DFT results

With evGW0 from r2SCAN, we obtain for CS14 (R-3m) an evGW0 direct band gap of 4.40 eV.
Calculations on CaPd3Ti4O12 (Im-3) with r2SCAN yield a shear modulus μ of 107 GPa and a modulus of elasticity of 279 GPa.
Calculations on Al3B2LiO10Si (P2_1) with r2SCAN yield a calculated density of 3.69 g/cc, an energy relative to competing phases of 26 meV/atom and an atomization energy per atom of 6.37 eV per atom.
With HSE06, we obtain for ordered In1.5Al0.5O3 (Ia-3) a formation energy of -1.9 eV per atom.